Formula, Symmetry, Case, Method, Remark, Result
α-cristobalite SiO2(101) with 4.9 single silanols per nm², -, "etch step (*CH2)(*O)2SiF + HF(g) + NH3(g) → (*CH2)(*O)SiF2 + *OH + NH3(g) (HF breaking the Si-O back bond, with NH3 as the proton's relay; CH2 in place of one of the site's O neighbours), 1.63 nm² cell", r2SCAN+rVV10, this method missed its lab check on barriers; a higher saddle may lie on the way; a proton is already shared or passed in the adsorbed state, reaction barrier measured from the adsorbed initial state 1.37 eV
tetragonal SrTiO3, I4/mcm, "Mn on Ti's site, net spin 3 μB at charge 0 and 4 μB at charge -1", DD-r2SCAN, depends on the cell's size; may include a distortion of the host itself; such values missed their lab check, vertical photoionization energy for electron emission from charge state -1 2.69 eV; vertical emission energy for recombination of a valence band hole with the defect in charge state -1 1.06 eV
MoC, P-6m2, "Pt migration by the vacancy mechanism, on C's site, paired with a vacancy of C", PBEsol on r2SCAN geometries, not checked against measurements; an upper bound; activation energies built on it missed their lab check, "E_m in the (001) plane 3.19 eV; upper-bound activation energy for migration in three dimensions 4.47 eV; highest saddle-point energy for solute jumps, relative to the most stable solute–vacancy pair 1.74 eV"
gaseous C2HF3, -, name: trifluoroethylene, binary-encounter-Bethe (BEB) theory on G0W0 levels//ωB97X-D3(BJ), not checked against measurements, energy of the electron-impact ionisation cross-section maximum 108 eV
MgZnO2 in space group Pmc2₁ doped to 1.3×10²¹ cm⁻³ with Nb on the Mg sublattice (6.25% of sites), -, "ordered alloy, neutral dopants in a periodic supercell, undoped r2SCAN lattice parameters, without SOC", HSE06 on r2SCAN geometries, "not checked against measurements; unreliable, as the coarse k-mesh may polarize the carriers falsely", VBM exchange splitting ΔE_ex (minority − majority) 0.008 eV; exchange splitting of the conduction band minimum (minority minus majority spin) 0.065 eV
amorphous InGaZnO_x (In/Ga/Zn molar ratio 2/1/2), -, "O atom (bonded to 3 In and 1 Zn; 3.29 Å from the defect) at two interstitial H from a split H2 (charge 0; as one H on metal and a hydroxyl; the metals nearest to either H are Zn at 1.6 Å, In at 2.7 Å, In at 2.8 Å, Zn at 2.8 Å and In at 3.1 Å)", HSE06 on r2SCAN geometries, such values missed their lab check; a learned potential made the glass, ¹⁷O quadrupolar coupling constant C_Q 2.79 MHz
c-indium sesquioxide, -, "Te at the O position, N↑ − N↓ equivalent to 0 μB at q = +6 and 1 μB at q = +5, higher-lying local minimum at q = +6", hybrid DFT (HSE06), it has rearranged away from the named sites; a lower state was found; one charge is never the lowest (negative U); an unsure charge correction; one vibration describes it poorly; from an extrapolated curve; such values missed their lab check, "Huang-Rhys parameter for charge state +5, from the relaxed geometry of charge state +6 72"
hydroxylated (0001) surface of α-Al2O3 with a bridging OH density of 15.3 nm⁻², -, "reaction (O)2Al(OiPr)* + H2O → (O)2Al(OH)* + iPrOH (co-reactant's ligand exchange; following O-H* + AlMe2(OiPr) → O-AlMe(OiPr)* + CH4 and then O-H* + O-AlMe(OiPr)* → (O)2Al(OiPr)* + CH4; the grafted Al is bonded to two O and one OH of the surface), surface cell area 1.37 nm²", r2SCAN+rVV10, this method missed its lab check on barriers, "activation energy with respect to the adsorbed reactant 0.81 eV; energy of the transition state above the separated reactants 0.02 eV; E_a,rev (from adsorbed products) 0.08 eV; overall kinetic barrier for reaction and desorption (largest cumulative climb between any state and a later one) 0.92 eV"
titanium disilicide (TiSi2), Cmcm, "free-standing [100] nanowire (d = 1.36 nm), 36 atoms/cell, cell formula Ti12Si24", PBEsol on rescaled r2SCAN geometries, "functionals differ widely on its moments; its moments gain little, and may vanish with more k-points", largest local magnetic moment on any atom 0.06 Bohr magnetons; algebraically smallest magnetic moment on any atom (largest moment defined as positive) 0.00 Bohr magnetons; net magnetic moment per 36-atom cell (sum of atomic moments) 0.16 Bohr magnetons
m-zirconium oxide, -, "Ga–C complex (Ga(Zr)–C(O)), lowest-energy structure taken separately for each charge", hybrid DFT (HSE06), not checked against measurements, "change in charged-state formation energy at E_F = VBM, q = +1, hydrostatic ΔV/V = -1.5% 9 meV; change in charged-state formation energy at E_F = VBM, q = +1, hydrostatic ΔV/V = +1.5% -36 meV; formation enthalpy change of the defect in charge state +1 with -2% equibiaxial strain in the (001) plane, Fermi energy at the valence-band edge 264 meV; formation enthalpy change of the defect in charge state +1 with +2% equibiaxial strain in the (001) plane, Fermi energy at the valence-band edge -338 meV; strain-induced shift in formation energy for charge state q = +1 with E_F at the valence band maximum, uniaxial stress along [100], ε = -1% 97 meV; strain-induced shift in formation energy for charge state q = +1 with E_F at the valence band maximum, uniaxial stress along [100], ε = +1% -107 meV"
amorphous In-Zn-O with In:Zn = 2:1, -, "O atom (bonded to 4 In; 3.16 Å from the defect) at an O vacancy holding one H (charge +1; as H on metal; the missing O was bonded to 3 In; nearest metals In at 2.0 Å, In at 2.3 Å, In at 2.4 Å, In at 3.1 Å and In at 3.2 Å)", LAK on r2SCAN geometries, such values missed their lab check; a learned potential made the glass; the structure isn't a minimum in HSE06, ¹⁷O quadrupolar coupling constant C_Q 3.05 MHz
N adsorbed on Al-terminated Al3Ti(110), -, "least strongly bound atom of the N adlayer (5.7 nm⁻², 4 per cell), lowest-energy site, other adatoms remaining on the surface", rev-vdW-DF2, -, lowest of the three N normal-mode frequencies in a rigid host 386 cm-1; middle of three vibrational eigenfrequencies with only the N atom free to move 516 cm-1; vibrational wavenumber of N in the frozen host (highest of its three modes) 585 cm-1
a single Si adatom on bare InP(110), -, -, r2SCAN+rVV10, "this method missed its lab check on barriers; the adatom is metastable, as it's lower once it enters or rearranges the surface", hopping barrier along the easiest diffusion direction 0.442 eV
"Si(100)-(2×1), with one Br on each dimer atom", -, "one impact of a neutral 25 eV He atom, incident along the normal, aimed at a point 0.1 Å from the highest Si atom, on a line that passes 0.77 Å from Br 2.1 Å above the top and 0.10 Å from Si at the top, slab at 0 K, depths below the host's highest atom, negative above it", r2SCAN molecular dynamics, "one trajectory, not a mean", distance from the projectile to the nearest atom at 11.2 fs 1.73 Å; distance from the projectile to the nearest atom at 13.3 fs 1.63 Å; distance from the projectile to the nearest atom at 35.7 fs 1.63 Å; distance from the projectile to the nearest atom at 57.4 fs 2.12 Å; distance from the projectile to the nearest atom at 82.3 fs 1.92 Å; distance from the projectile to the nearest atom at 103.3 fs 3.02 Å
single F adatom on 4% biaxially tensile-strained freestanding monolayer 2H-WS2, -, -, dielectric-dependent range-separated hybrid r2SCAN, -, thermodynamically stable charge state with the Fermi level at mid-gap 0.00 e; most positive thermodynamically stable charge 1 e; lowest stable charge state -1 e
Si on Ga's site with added H near the interface of Si3N4 on the polar faces of GaN, -, "in the GaN, 5.9 Å away from interface 1 with Si3N4, gallium face (0001)", TASK, one site in one model; shallow levels aren't counted; the passivant doesn't stay bonded at the defect, "equilibrium charge state with E_F = E_VBM of GaN 2 e; favored charge state under n-type-limit conditions, E_F = E_C of GaN 0.00 e"